DFT results

[transition-state theory with Eckart tunneling on PW6B95-D3(BJ)//ωB97X-D3(BJ)] gas-phase silylation MoO2(acac)2 + SiH2Cl2 → MoO2(SiHCl2)(acac) + Hacac, Hacac: acetylacetone (enol), acac: acetylacetonate (remark: not checked against measurements): log10 of the high-pressure-limit rate constant (cm³ molecule⁻¹ s⁻¹) at 100 °C = -40.7, log10 of the high-pressure-limit rate constant (cm³ molecule⁻¹ s⁻¹) at 200 °C = -35.3, log10 of the high-pressure-limit rate constant (cm³ molecule⁻¹ s⁻¹) at 300 °C = -31.8, log10 of the high-pressure-limit rate constant (cm³ molecule⁻¹ s⁻¹) at 400 °C = -29.4
[transition-state theory with Eckart tunneling on ωB97M-V//ωB97X-D3(BJ)] gas-phase abstraction Ru(cymene)(tmm) + CH3 → Ru(cyclo[C(CH(CH2)(CH3))CHCHC(CH3)CHCH])(tmm) + CH4, cymene: p-cymene, tmm: trimethylenemethane (remark: not checked against measurements): log10 of the high-pressure-limit rate constant (cm³ molecule⁻¹ s⁻¹) at 100 °C = -20.1, log10 of the high-pressure-limit rate constant (cm³ molecule⁻¹ s⁻¹) at 200 °C = -18.9, log10 of the high-pressure-limit rate constant (cm³ molecule⁻¹ s⁻¹) at 300 °C = -18.0, log10 of the high-pressure-limit rate constant (cm³ molecule⁻¹ s⁻¹) at 400 °C = -17.3